Computed values

At the DD-RSH-CAM level, the point defect Sr$_\text{Al}$ in Al$_{7}$InN$_{8}$ in No. 8 (atomically ordered alloy, substitution at the 2a Wyckoff site, 4 neighbouring N atoms, average site–N distance 1.91 Å) (remark: a charge may not be stable; this method missed its lab check on levels) shows a no-phonon line energy for electron trapping by the defect in charge state 0 of 3.52 eV, a relaxation energy for electron capture in charge state 0 of 0.79 eV, a mean energy of the phonons coupled to electron capture by a center of charge 0 of 67 meV, a Huang–Rhys factor S (lower bound, electron capture, q = 0) of 11.8, a classical barrier for nonradiative electron capture in the 0 charge state of 2.36 eV and a photoluminescence peak energy for radiative recombination of a conduction-band electron with the defect in charge state 0 of 2.73 eV.
According to HSE06 on r²SCAN geometries, an O atom (bonded to 4 Zn; 3.38 Å from the defect) at an O vacancy holding one H (charge -1; as H on metal; the missing O was bonded to 4 Zn; nearest metals Zn at 1.6 Å, Zn at 1.8 Å, Zn at 1.8 Å, Zn at 2.5 Å and Zn at 3.4 Å) in a-GaZnO (Ga:Zn = 1:5) (remark: such values missed their lab check; a learned potential made the glass; metals trap two of the electrons, and in HSE06 such forms are almost never as stable as charge +1) has a ¹⁷O QCC (C_Q) of -1.67 MHz.
According to rev-vdW-DF2, Ni(PF$_{3}$)$_{4}$ adsorbed on (110)-oriented, Al/Ni-terminated NiAl after prior adsorption of 11.0 H atoms per nm² (surface cell area 1.64 nm²) (remark: this method missed its lab check on clean surfaces) has an E$_{ad}$ (negative = bound) of -0.53 eV and a ΔΔE_ads vs. clean surface (positive = weaker binding) of -0.08 eV.
According to r2SCAN, an O atom (bonded to 1 Ga and 2 Zn; 2.93 Å from the defect) at interstitial H (charge -1; as a hydroxyl; nearest metals Ga at 2.3 Å, Zn at 2.4 Å, Zn at 2.6 Å, Zn at 2.7 Å and Zn at 3.0 Å) in a-GaZnO (Ga:Zn = 1:2) (remark: not checked against measurements; a learned potential made the glass; metals trap two of the electrons, and in HSE06 such forms are almost never as stable as charge +1; includes a lasting rearrangement of the glass; without the cell's charged background, about 0.2 eV higher per unit of positive charge; with the core hole its sign may differ) has an initial-state O 1s core-level binding energy shift relative to the O average in the defect-free film of -0.51 eV and an initial-state ΔBE(O 1s) vs. the same atom without the defect of 0.28 eV.